Computed values

| Compound | Space group | Method | Result |
|---|---|---|---|
| MnRh$_{5}$Se$_{8}$ | F-43m, no. 216 | r²SCAN | effective density of valence states at 300 K 1.1e+20 per cm³; distance to the next valence band of its spin 0.00 eV; distance to the valence top of the other spin 0.03 eV |
| C$_{6}$H$_{9}$GdO$_{9}$ | P2$_{1}$, no. 4 | r2SCAN+rVV10 | effective density of valence states at 300 K 1e+20 per cm³; distance to the next valence band of its spin 0.11 eV; distance to the valence top of the other spin 0.03 eV |
| VN$_{2}$F$_{4}$ | P2/m, no. 10 | r2SCAN+U+rVV10 | effective density of valence states at 300 K 1.6e+21 per cm³; distance to the next valence band of its spin 1.30 eV; distance to the valence top of the other spin 1.30 eV |
| NaTl$_{2}$MnCl$_{6}$ | I4/m, no. 87 | r2SCAN+U+rVV10 | effective density of valence states at 300 K 8.5e+19 per cm³; distance to the next valence band of its spin 0.00 eV; distance to the valence top of the other spin 0.04 eV |
| Mn$_{5}$O$_{8}$ | R-3m, no. 166 | r2SCAN+U | effective density of valence states at 300 K 7.3e+19 per cm³; distance to the next valence band of its spin 0.53 eV; distance to the valence top of the other spin 0.80 eV |
| K$_{3}$Np$_{2}$O$_{5}$F$_{2}$ | I4/mmm, no. 139 | r²SCAN | effective density of valence states at 300 K 3.2e+20 per cm³; distance to the next valence band of its spin 0.00 eV; distance to the valence top of the other spin 1.87 eV |
| EuCuScSeS$_{2}$ | Cmcm, no. 63 | r²SCAN | effective density of valence states at 300 K 1.2e+21 per cm³; distance to the next valence band of its spin 0.00 eV; distance to the valence top of the other spin 0.94 eV |
| PmNpO4 | P4/mbm | r²SCAN | effective density of valence states at 300 K 2.1e+20 per cm³; distance to the next valence band of its spin 0.00 eV; distance to the valence top of the other spin 1.64 eV |
| Cu$_{5}$(NH$_{3}$)$_{4}$(CN)$_{6}$ | P2$_{1}$/c, no. 14 | r2SCAN+rVV10 | effective density of valence states at 300 K 4.2e+20 per cm³; distance to the next valence band of its spin 0.00 eV |
| Na$_{3}$Ag$_{3}$NiF$_{8}$ | R-3m, no. 166 | r2SCAN+U | effective density of valence states at 300 K 6.8e+20 per cm³; distance to the next valence band of its spin 0.00 eV; distance to the valence top of the other spin 0.03 eV |
| Tm2CuB4O10 | P21/c | r²SCAN | effective density of valence states at 300 K 1.2e+21 per cm³; distance to the next valence band of its spin 0.00 eV; distance to the valence top of the other spin 0.35 eV |
| CdVO$_{3}$ | Pnma, no. 62 | r2SCAN+U | effective density of valence states at 300 K 5.9e+19 per cm³; distance to the next valence band of its spin 0.00 eV; distance to the valence top of the other spin 1.59 eV |